Simulation summary

Task: estimate the vdW-DF3-opt2 result for the (010) face of BaPtBi3 (Pmn21, #31) (13.1 Å thick film) (remark: doubtful: it includes the strain energy of another functional's geometry).
Answer: surface energy per unit area 0.43 J/m²